First-principles data

* ordered Mg$_{0.2}$Hg$_{0.8}$S [I-4m2]: mBJ hole effective mass (harmonic mean over directions) 0.408 m_e
* AlB2N3 [Imm2]: DFT (PBE) (remark: doubtful) hole effective mass (harmonic mean over directions) 0.756 m_e
* TiSiO$_{4}$ [P2], -1.5% equibiaxial strain in (001), other strain components zero: r2SCAN meta-GGA (remark: doubtful) hole effective mass (harmonic mean over directions) 2.385 m_e
* AlGaIn2S6 [P-6m2, No. 187], at 2 GPa: DFT (PBEsol) hole effective mass (harmonic mean over directions) 0.810 m_e
* YLa$_{3}$O$_{6}$ [R-3]: DFT (PBE) (remark: doubtful) hole effective mass (harmonic mean over directions) 2.101 m_e
* Bi$_{2}$Sb$_{2}$STe$_{5}$ [Pm]: PBE+D3(BJ) hole effective mass (harmonic mean over directions) 0.104 m_e
* BiSnSbTe$_{4}$, nanosheet: DFT (PBE) hole effective mass (harmonic mean over directions) 0.458 m_e
* TaBiBa$_{2}$S$_{6}$ [Fm-3m]: DFT (PBEsol) hole effective mass (harmonic mean over directions) 0.569 m_e
* ordered ZnS$_{0.5}$Se$_{0.5}$ [P3m1]: r2SCAN meta-GGA hole effective mass (harmonic mean over directions) 0.367 m_e
* NaLiH2S2 [Pccm]: DFT (PBE) hole effective mass (harmonic mean over directions) 1.270 m_e
* La$_{3}$Cs$_{3}$Si$_{2}$Cl$_{4}$ [Cc]: r2SCAN meta-GGA hole effective mass (harmonic mean over directions) 1.952 m_e
* Zn$_{3}$S$_{2}$Se [I-4m2]: r2SCAN meta-GGA hole effective mass (harmonic mean over directions) 0.380 m_e
* CsSnClI2 [Pmmm], -0.5% uniaxial strain along [010]: DFT (PBE) hole effective mass (harmonic mean over directions) 0.385 m_e
* GaCuSSe [Cc], +2.4% (100) biaxial strain: AM05+U hole effective mass (harmonic mean over directions) 0.342 m_e, strain energy 9.750 meV/atom, average in-plane normal stress (+ tensile, − compressive) 3.198 GPa
* Sn$_{2}$NF [Pmn2$_{1}$], uniaxial ε_[100] = -3%, ε$_{⊥}$ = 0: rev-vdW-DF2 (remark: doubtful: the gap is so narrow that the bands may be inverted) hole effective mass (harmonic mean over directions) 0.418 m_e
* BeTeO4 [I-4]: DFT-LDA (remark: doubtful) hole effective mass (harmonic mean over directions) 2.352 m_e
* HfZrCaPbO$_{6}$ [F-43m]: DFT (PBE) (remark: doubtful) hole effective mass (harmonic mean over directions) 1.528 m_e
* AgLiF$_{4}$ [P2$_{1}$/c], uniaxial ε_[100] = +4.5%, ε$_{⊥}$ = 0: r2SCAN meta-GGA (remark: doubtful) hole effective mass (harmonic mean over directions) 5.070 m_e
* ZnSe [R3m], +1.5% equibiaxial strain in (0001), other strain components zero: PBE+D4 hole effective mass (harmonic mean over directions) 0.242 m_e [expt.: unstrained ZnSe (zincblende, F-43m): hole mass 0.6 m_e]
* Al$_{3}$B$_{5}$N$_{8}$ [Amm2], pressurized to 2 GPa: rev-vdW-DF2 (remark: doubtful) hole effective mass (harmonic mean over directions) 1.109 m_e
* ordered W$_{0.75}$Mo$_{0.25}$Se$_{2}$ [Pmm2]: GFN1-xTB (tight binding) hole effective mass (harmonic mean over directions) 0.761 m_e
* B2 CsI, pressurized to 4 GPa: r2SCAN meta-GGA (remark: doubtful) hole effective mass (harmonic mean over directions) 0.731 m_e
* AgLiCSe$_{3}$ [Cc]: DFT (PBEsol) hole effective mass (harmonic mean over directions) 0.767 m_e
* PbCu$_{2}$GeS$_{4}$ [I-4], +2.4% equibiaxial strain in (001), other strain components zero: WC hole effective mass (harmonic mean over directions) 0.818 m_e